Calculations on In1 Na1 O2 in #166 with r²SCAN yield a V/N of 12 Å³ per atom.